an extra Ag atom in amorphous HfSiO4, Fermi level at mid-gap by HSE06 on r2SCAN geometries (remark: not checked against measurements; a learned potential made the glass) → most stable charge state 1 e
SiC (P63mc), Mo on Si's site at the Si core of the Frank partial of vacancy type, 4H polytype, Burgers vector 1/4[0001], line along ⟨11-20⟩, fault plane (0001), lowest core structure found, one defect per 12.3 Å of line by HSE06 on r2SCAN geometries (remark: not checked against measurements) → equilibrium charge state q at the dislocation core for EF = E_VBM + Eg/2 0.00 e, lowest-formation-energy charge state in the bulk crystal, EF at midgap 0.00 e, charge transition level ε(+2/+1) at the dislocation core, relative to the bulk VBM 0.62 eV, charge transition level ε(+1/0) at the dislocation core, relative to the bulk VBM 1.27 eV, (+2/+1) transition level above the bulk valence band maximum for the defect in bulk material 0.54 eV, (+1/0) transition level above the bulk valence band maximum for the defect in bulk material 1.19 eV
GaSb (gallium antimonide) (F-43m, cubic), interstitial F at the core of the 30° Shockley partial dislocation with Ga core atoms, Burgers vector 1/6⟨112⟩, line along ⟨110⟩, glide plane (111), core structure: glide set, with its core atoms paired along the line, one defect per 17.3 Å of line by HSE06 on r2SCAN geometries (remark: not checked against measurements; an electronic state is unsure) → equilibrium charge state q at the dislocation core for EF = E_VBM + Eg/2 1 e, lowest-formation-energy charge state in the bulk crystal, EF at midgap -1 e, (+1/-1) transition level above the bulk valence band maximum for the defect in bulk material 0.14 eV
BAs (boron arsenide) (F-43m, cubic), Si_B at the As core of the 30° Shockley partial dislocation, Burgers vector 1/6⟨112⟩, line along ⟨110⟩, glide plane (111), core structure: glide set, with its core atoms paired along the line, one defect per 13.5 Å of line by HSE06 on r2SCAN geometries (remark: not checked against measurements) → equilibrium charge state q at the dislocation core for EF = E_VBM + Eg/2 -1 e, lowest-formation-energy charge state in the bulk crystal, EF at midgap 1 e
Ta dissolved interstitially in amorphous silicon nitride SiN:H with 20% H, EF halfway between the valence and conduction band edges by r2SCAN+rVV10 on r2SCAN geometries (remark: not checked against measurements; the glass is a bond-switching model) → most stable charge state 1 e
interstitial Rh in amorphous TiSi2O6, EF halfway between the valence and conduction band edges by DD-PBE0 on r2SCAN geometries (remark: not checked against measurements; a learned potential made the glass) → most stable charge state 1 e
ZnO (zinc oxide) (P6_3mc, hexagonal), Cu interstitial at the c-type screw TD, b = [0001], u = [0001], lowest-energy core of those found, linear defect density 1/(10.4 Å) by HSE06 on r2SCAN geometries (remark: not checked against measurements) → equilibrium charge state q at the dislocation core for EF = E_VBM + Eg/2 1 e, lowest-formation-energy charge state in the bulk crystal, EF at midgap 1 e, charge transition level ε(+2/+1) at the dislocation core, relative to the bulk VBM 1.18 eV
interstitial Zn in amorphous Si2N2O, EF halfway between the valence and conduction band edges by r2SCAN+rVV10 on r2SCAN geometries (remark: not checked against measurements; a learned potential made the glass; no lower charge was tried; the guest binds to a flaw of the glass in some cells) → most stable charge state 0.00 e